First-principles data

Within r2SCAN+rVV10, Na4CuAgSb2 (C2/m) is found to have a hole mass in the heaviest direction of 1.22 mₑ, a holes' distance to the next band at their edge of 0.50 eV, an electrons' least distance to the next band, among the states near their edge of 0.08 eV, a holes' least distance to the next band, among the states near their edge of 0.19 eV and a greatest mass of either carrier in any direction of 1.22 mₑ. ZrNb6Zn (P4mm) was studied in r²SCAN, where its computed band gap equals 0.00 eV. Within r2SCAN+rVV10, from the optical spectrum, Ba2PdTe4 (Immm) is found to have a plasma energy of the free electrons of 4.34 eV. LaYTe (I4/mmm) was studied in PBEsol with the coupling to phonons, where its Sommerfeld coefficient γ equals 12.55 mJ/(mol K²).